Computed values

According to HSE06 (partly with r2SCAN force constants) + T-matrix and Boltzmann transport, a P-for-C substitution (P<sub>C</sub>) in 4H-SiC (4H, C(k) site, q = +1, defect concentration 1×10²⁰ cm⁻³, free-carrier scattering neglected, directionally averaged) (remark: the same calculation in r2SCAN missed its lab check on dopants that give free carriers; the defect's scattering is probably a little low) has a k<sub>L</sub> (T = 300 K, boundary scattering length 20 nm) of 27.3 W/m-K, a k<sub>L</sub> (T = 300 K, boundary scattering length 100 nm) of 64.5 W/m-K and a k<sub>L</sub> (T = 300 K, boundary scattering length 1000 nm) of 144 W/m-K.
At the r2SCAN + T-matrix and Boltzmann transport level, Cu in an interstitial position (Cu<sub>i</sub>) in bixbyite In<sub>2</sub>O<sub>3</sub> (1E20 defects/cc, defect charge +1, free-carrier scattering off) (remark: this method missed its lab check on dopants that give free carriers; the defect's scattering is probably a little low; rough, as an atom is too loosely held to be harmonic) shows a k<sub>L</sub> (T = 300 K, boundary scattering length 20 nm) of 3.15 W/m-K, a k<sub>L</sub> (T = 300 K, boundary scattering length 100 nm) of 4.35 W/m-K and a k<sub>L</sub> (T = 300 K, boundary scattering length 1000 nm) of 5.91 W/m-K.